Calculated properties

HSE06 predicts that oxygen vacancy (V_O) in low-density amorphous InGaZnO4 (ρ = 5.53 g/cm³) (remark: a learned potential made the glass; not checked against measurements; the RPA puts such levels lower in energy; some of its traps are shallow in r2SCAN, and may ionise in a larger cell) has a site-to-site variation (standard deviation) of the +2/0 defect level of 0.27 eV, a std. dev. of ε(+2/0) across sites, each charge state taken after any hop to lower energy of 0.28 eV and a σ of ε(+2/0) over sites, both charges on the same site of 0.29 eV.